At the r2SCAN level, Ga15CoSi16O48 [P31m] shows an enthalpy of formation of -2.43 eV per atom.
According to r2SCAN, Co3GdB2 [P6/mmm] has an enthalpy of formation of -0.37 eV per atom.